Computed values

[DFT-r2SCAN] H2CdF4 (space group C2/m, #12), at a pressure of 5 GPa: calculated band gap = 5.49 eV